First-principles data

Fe₃Co₂Ni(11-20) surface (P3m1, no. 156), film thickness 7.3 Å / DFT (PBEsol) (remark: not the ground state) / computed band gap: 0.0 eV
Co2Ni3Pd3 (P2/m) / PBEsol+DMFT / computed band gap: 0.0 eV